Calculated properties

With DFT (r2SCAN), we obtain for Au on Ti's site in tetragonal SrTiO3 (I4/mcm) (net spin 0 μB at charge -1 and 1 μB at charge -2) (remark: one charge is never the lowest (negative U); depends on the cell's size; may include a distortion of the host itself) a ΔQ in the one-dimensional configuration coordinate diagram (-1/-2) of 3.14 amu^½ Å and a largest atomic displacement between the -1 and -2 charge states of 0.38 angstrom.
Calculations on a complex of W replacing Hf and Si replacing Hf in monoclinic HfO2 (P2_1/c) (spin state with total moment 1 μB for defect charge -1 and 2 μB for defect charge -2, metastable form of the defect at charge -1) with HISS (remark: may be a broken-symmetry spin state) yield a ΔQ in the one-dimensional configuration coordinate diagram (-1/-2) of 3.63 amu^½ Å and a largest atomic displacement between the -1 and -2 charge states of 0.35 angstrom.